Calculated properties

When V_O defect in the interface region of a-HfO₂ on a-Al₂O₃ (0.9 Å into the a-HfO₂ from interface 1) is calculated with HSE06 (remark: one site in one model; the defect moves or rebonds away from this site; a lower structure may be missing; this method missed its lab check), the transition level above valence band of amorphous HfO2 (+2/0) is 4.04 eV.
When interstitial-type H defect near the boundary of non-crystalline HfO₂ on non-crystalline SiO₂ (1.8 Å from interface 1 in a-HfO₂, bonded to 1 O for q = +1 and to 2 Hf for q = -1) is calculated with TASK (remark: one site in one model; its depth differs with its charge; the same calculation in HSE06 missed its lab check), the transition level above valence band of amorphous HfO2 (+1/-1) is 3.41 eV.